Simulation summary

In4Ga3Sb7 (R3), Se substituting for Sb (site 2 of 3), 1 in 14 / BEEF-vdW (remark: doubtful: it includes the strain energy of another functional's geometry) / substitutional energy -0.59 eV
blue gold (AuIn2), Sr_In, 1 out of 16 / WC (remark: doubtful: it includes the strain energy of another functional's geometry) / substitutional energy -0.71 eV
Hf4S5Se3 (P3m1, No. 156), Nb_Hf (site 2 of 4), 1 out of 12 / HSE06+D3(BJ) (remark: doubtful: it includes the strain energy of another functional's geometry) / substitutional energy 2.56 eV
LaPtCu4 intermetallic (P-6m2, No. 187), Ni_Pt, 1 out of 6 / SevenNet-l3i5 (machine-learned potential) / substitutional energy 0.95 eV
Ca2Ta2O7 (calcium tantalum oxide) (C2/m, No. 12), Zr_Ta, 1 out of 6 / r2SCAN / substitutional energy 2.16 eV
Ti2Ge (titanium germanide) (P31m, No. 157), Al_Ge (site 1 of 2), 1 out of 9 / HSE06 / substitutional energy 1.77 eV
SrHfZr2N4 (R3m), Ti substituting for Zr (site 2 of 2), 1 in 8 / PBEsol / substitutional energy 0.65 eV
Sr2Ir3Rh intermetallic (R-3m, No. 166), Na_Sr, 1 out of 8 / r2SCAN (remark: doubtful: it includes the strain energy of another functional's geometry) / substitutional energy 1.16 eV
Nb2W2Se7Te (P1, No. 1), I_Se (site 3 of 7), 1 out of 14 / MACE-MPA-0 (machine-learned potential) (remark: doubtful: it includes the strain energy of another functional's geometry) / substitutional energy 0.87 eV
MgBeSn2As4 (magnesium beryllium tin arsenide) (I-4, No. 82), Sr_Mg, 1 out of 4 / r2SCAN / substitutional energy 0.58 eV
YPd6Sb4 (yttrium palladium antimonide) (P-6m2, No. 187), P_Sb (6-fold site), 1 out of 12 / r²SCAN+SOC (remark: doubtful: it includes the strain energy of another functional's geometry) / substitutional energy -0.24 eV
CuCo2Te4 (I41/amd), Br substituting for Te, 1 in 16 / r²SCAN+SOC (remark: doubtful: it includes the strain energy of another functional's geometry) / substitutional energy 0.01 eV
Zn3SeTe2 (Pmm2), Bi substituting for Te (site 2 of 3), 1 in 8 / PBEsol+D3(BJ) (remark: doubtful: it includes the strain energy of another functional's geometry) / substitutional energy 1.89 eV
wolframite-type MgMoO4, Ga_Mo, 1 out of 4 / rMS-RPBEl (remark: doubtful: it includes the strain energy of another functional's geometry) / substitutional energy 6.72 eV
Ni2AgCuIn8 intermetallic (P422, No. 89), Co_Ni (site 2 of 2), 1 out of 4 / r2SCAN / substitutional energy 0.74 eV
CuPSe (Pnma, No. 62), Ni_Cu, 1 out of 8 / LDA (remark: doubtful: it includes the strain energy of another functional's geometry) / substitutional energy 0.13 eV
YAuAl (Pnma), Cd substituting for Au, 1 in 8 / MS0 (remark: doubtful: it includes the strain energy of another functional's geometry) / substitutional energy 1.66 eV
Hf3GeCN (P-3m1, No. 164), Al_Ge, 1 out of 6 / SevenNet-0 (machine-learned potential) / substitutional energy 0.41 eV
In2SnO5 (indium tin oxide) (Cmcm, No. 63), Ga_In, 1 out of 8 / LDA (remark: doubtful: it includes the strain energy of another functional's geometry) / substitutional energy -0.44 eV
Ga7AlTe3Se5 (P3m1, No. 156), Br_Se (site 2 of 5), 1 out of 15 / r²SCAN+D3(BJ)-ATM (remark: doubtful: it includes the strain energy of another functional's geometry) / substitutional energy 1.59 eV
2H-YCuO2 (P6_3/mmc, No. 194), In_Cu, 1 out of 8 / PBEsol / substitutional energy 0.47 eV
KNaMg2Bi2 intermetallic (P4mm, No. 99), Te_Bi (site 1 of 2), 1 out of 8 / HSE06 (remark: doubtful: it includes the strain energy of another functional's geometry) / substitutional energy -0.25 eV
PdAu2Sn3 intermetallic (R-3c, No. 167), Ni_Pd, 1 out of 4 / r2SCAN / substitutional energy 0.79 eV
Ge2Sb4Se3Te5 (Cm, No. 8), As_Te (site 5 of 5), 1 out of 15 / TPSS (remark: doubtful: it includes the strain energy of another functional's geometry) / substitutional energy 0.29 eV
L12 Pt3In (Pm-3m, No. 221), Bi_In, 1 out of 8 / HSE06 / substitutional energy 0.98 eV
BaCdOSe (P6_3mc, No. 186), In_Cd, 1 out of 8 / vdW-DF2 (remark: doubtful: it includes the strain energy of another functional's geometry) / substitutional energy 0.78 eV
Hf8CN5 (P1, No. 1), P_N (site 4 of 5), 1 out of 10 / LDA (remark: doubtful: it includes the strain energy of another functional's geometry) / substitutional energy 3.86 eV
Ba2CaAl2P4 (barium calcium aluminum phosphide) (P-1, No. 2), Sc_Ca, 1 out of 4 / WC (remark: doubtful: it includes the strain energy of another functional's geometry) / substitutional energy -0.04 eV
MgAl2O4 spinel (Fd-3m), Pb substituting for Mg, 1 in 8 / PET-MAD-S 1.6 (machine-learned potential) / substitutional energy 6.45 eV
MgZn4O5 (magnesium zinc oxide) (Immm, No. 71), Ga_Zn (site 1 of 2), 1 out of 20 / r2SCAN / substitutional energy 0.69 eV
Zr2Zn3Ga3 intermetallic (Pmmm, No. 47), Tl_Ga (next to 2 Ga, 6 Zn and 4 Zr), 1 out of 12 / PBEsol / substitutional energy 1.19 eV
Si2Se, S_Se in a sheet, 1 out of 16 / SevenNet-0+D3(BJ) (machine-learned potential) / substitutional energy -0.36 eV